initially adsorbate-free monoclinic WO3(001) after uptake of 5.5 HBr per nm², reaction HBr(g) → HBr(surface, split or whole), 1.08 nm² surface cell
functional: r2SCAN+rVV10
remark: not checked against measurements
mean reaction energy between zero coverage and this coverage: -0.90 eV
mean reaction energy between 3.7 nm⁻² and this coverage: -0.71 eV